Task: estimate the r2SCAN meta-GGA result for Pb<sub>2</sub>HgI<sub>3</sub>Cl (Cm, no. 8).
Answer: average bond length from Cl to its 3 closest atoms 2.935 Å and average bond length from I to its 3 closest atoms 3.253 Å

Q: What does HSE06 hybrid DFT give for LaYTl2Te3S (Pm) (remark: doubtful: it includes the strain energy of another functional's geometry)?
A: The alloy formation enthalpy from the P2/m parent compounds LaYTl<sub>2</sub>S<sub>4</sub> and LaYTl<sub>2</sub>Te<sub>4</sub> is 17.35 meV per atom.

Task: estimate the DFT (PBEsol) result for AgCu<sub>3</sub>Nb<sub>6</sub> (Amm2, no. 38) (remark: without LO-TO splitting).
Answer: highest optical phonon frequency at Γ 252 cm^-1

Q: What does HSE06 hybrid DFT give for Au<sub>2</sub>AsPO<sub>8</sub> (C2, no. 5)?
A: The computed smallest direct gap is 3.622 eV.

Task: estimate the HSE06 hybrid DFT result for TiAg4Al (Cmmm).
Answer: volume per atom 17 A^3/atom

Q: What does MACE-MPA-0 (machine-learned potential) give for In<sub>2</sub>CdAu<sub>9</sub> (P-3m1, no. 164)?
A: The G<sub>VRH</sub> is 13.05 GPa, the modulus of elasticity (Hill average) is 37.65 GPa, the elastic constant C<sub>11</sub> is 128.7 GPa, the elastic constant C<sub>12</sub> is 101.7 GPa, the elastic constant C<sub>13</sub> is 100.5 GPa and the elastic constant C<sub>33</sub> is 127.5 GPa.

Q: What does DFT (PBEsol) give for Ga3N2As (P3m1) (-1% biaxial strain in the (10-10) plane)?
A: The frequency of the lowest Γ-point optical mode (negative values denote imaginary frequencies) is 34.50 cm^-1.

Q: What does DFT-LDA give for PdAu3 (I4/mmm)?
A: The DOS near E<sub>F</sub> (about ±0.2 eV) is 0.324 states/eV per atom.

Task: estimate the HSE06 hybrid DFT result for thallium(I) orthovanadate (Tl<sub>3</sub>VO<sub>4</sub>) (Imm2, no. 44) (-1.5% uniaxial deformation along [100]).
Answer: computed E<sub>gap</sub> 3.4 eV

Task: estimate the HISS result for Ni<sub>2</sub>LaGe (R-3m, no. 166).
Answer: computed E<sub>gap</sub> 0.0 eV

Task: estimate the r2SCAN meta-GGA result for BiHgBa<sub>2</sub>Sb (P2<sub>1</sub>/m, no. 11).
Answer: volume per atom 39 A^3/atom

Q: What does HSE06 hybrid DFT give for ZnSb<sub>2</sub> (Immm, no. 71)?
A: The DOS near E<sub>F</sub> (about ±0.2 eV) is 0.441 states/eV per atom.

Task: estimate the r2SCAN meta-GGA result for HfCu<sub>2</sub>S<sub>3</sub> (C2/m, no. 12).
Answer: volume per atom 19 A^3/atom

Q: What does DFT (PBEsol) give for C54 titanium disilicide (+0.8% isotropic strain within the (100) plane)?
A: The DOS near E<sub>F</sub> (about ±0.2 eV) is 0.373 states/eV per atom, the direction-averaged Drude plasma frequency is 5.090 eV, the ⟨ρλ⟩ (orientational average) is 12.27 10⁻¹⁶ Ω m², the energy difference ΔE with respect to the unstrained lattice is 2.129 meV per atom and the average of the two in-plane principal stresses (tension taken as positive) is 2.998 GPa.
In experiments on unstrained TiSi2 (Fddd), the plasma energy is 4.2 eV (optical).

Q: What does DFT-LDA give for Ba3MgO (Pm-3m) (+2% biaxial strain in the (001) plane)?
A: The frequency of the lowest Γ-point optical mode (negative values denote imaginary frequencies) is 33.26 cm^-1.

Task: estimate the DFT (PBEsol) result for ordered In<sub>0.6</sub>Ga<sub>0.4</sub>P (R3m, no. 160).
Answer: volume per atom 23 A^3/atom

Task: estimate the GW (G₀W₀@PBE) result for CdLiCl<sub>3</sub> (Pm-3m, no. 221) (remark: doubtful: differences from other cells or methods may come from unequal k-meshes, smearings or other settings).
Answer: computed E<sub>gap</sub> 4.0 eV

Task: estimate the SevenNet-l3i5 (machine-learned potential) result for Co<sub>4</sub>IrMn (F-43m, no. 216).
Answer: ΔE<sub>f</sub> 0.0 eV atom⁻¹

Task: estimate the vdW-DF-cx result for FeMn<sub>3</sub>Hf<sub>2</sub> (R-3m, no. 166).
Answer: computed E<sub>gap</sub> 0.0 eV

Task: estimate the PET-OMat-S (machine-learned potential) result for ordered MgSiP<sub>1.5</sub>As<sub>0.5</sub> (C2, no. 5).
Answer: ΔE<sub>f</sub> -0.4 eV atom⁻¹

Q: What does DFT (PBEsol) give for Ti5MoCo4 (P4/mmm)?
A: The bulk modulus B is 191 GPa.

Task: estimate the GFN1-xTB (tight binding) result for Si<sub>3</sub>CGe<sub>2</sub> (I-4m2, no. 119) (-2.4% uniaxial deformation along [110]).
Answer: DOS near E<sub>F</sub> (about ±0.2 eV) 0.067 states/eV per atom, energy difference ΔE with respect to the unstrained lattice 3.480 meV per atom and longitudinal stress in uniaxial tension (+) or compression (−) -2.383 GPa

Q: What does DFT-LDA give for PdMoTiHf (P4mm, no. 99) (remark: doubtful: it includes the strain energy of another functional's geometry)?
A: The ΔE<sub>f</sub> is -0.4 eV atom⁻¹.

Task: estimate the DFT-LDA result for YCuAl (P-62m) (remark: doubtful: it includes the strain energy of another functional's geometry).
Answer: ΔE<sub>f</sub> -0.5 eV atom⁻¹

Q: What does v2-sregTM give for B2 ZnMn (Pm-3m, no. 221)?
A: The DOS near E<sub>F</sub> (about ±0.2 eV) is 0.762 states/eV per atom, the avg. Fermi velocity v<sub>F</sub> is 3.772 10⁵ m/s, the spin polarisation near the Fermi level is -47.24 % and the maximum local spin moment is 3.469 Bohr magnetons.
When Mn0.50Zn0.50 (alloy, β1, CsCl type, Pm-3m) is measured, the ordered moment is 3.4 μB (for Mn, canted, total Mn moment, neutron diffraction).

Q: What does Stillinger-Weber (force field) give for ordered Cd<sub>0.25</sub>Zn<sub>0.75</sub>Se<sub>0.75</sub>Te<sub>0.25</sub> (Cm, no. 8)?
A: The frequency of the lowest Γ-point optical mode (negative values denote imaginary frequencies) is 69.60 cm^-1.

Task: estimate the r²SCAN+D3(BJ)-ATM result for TiTe3 (P21/m).
Answer: DOS near E<sub>F</sub> (about ±0.4 eV) 0.334 states/eV per atom

Task: estimate the PET-OMAD-S (machine-learned potential) result for CdPd<sub>2</sub>Pt (P4/mmm, no. 123).
Answer: volume per atom 16 A^3/atom

Task: estimate the HSE06 hybrid DFT result for ZnRa<sub>2</sub>TeO<sub>6</sub> (Fm-3m, no. 225).
Answer: computed E<sub>gap</sub> 2.4 eV

Task: estimate the HSE03 result for AgCuFe2O4 (P-6m2) (remark: doubtful: the run may have ended in a false, metastable or unconverged electronic or spin state).
Answer: magnetic moment 0.2 Bohr magnetons per atom

Q: What does DFT (PBEsol) give for Al<sub>6</sub>SbAs<sub>5</sub> (Cm, no. 8)?
A: The largest normal-mode wavenumber at the simulation cell's Brillouin-zone center is 388.8 cm^-1.

Task: estimate the r²SCAN+D3(BJ) result for ordered In<sub>0.5</sub>Ga<sub>0.5</sub>At<sub>3</sub> (C2, no. 5).
Answer: lattice parameter a 7.358 Å, lattice parameter b 12.77 Å, c-axis length 7.396 Å, calculated density 7.274 g/cc, mean distance to the closest neighbouring atom 2.917 Å and conventional unit-cell parameter β 108.4 deg